Simulation summary

a bilayer of MoSSe (Se-Mo-S from the bottom) on MoSSe (S-Mo-Se from the bottom) in AbA BcB stacking, at +4% biaxial strain, sites lettered from the bottom, anions in capitals; HSE06 on r2SCAN+rVV10 geometries (remark: not checked against measurements); splitting of the top two valence bands at K 54 meV; mean electrostatic potential at the upper layer's atoms minus the lower's -47.0 mV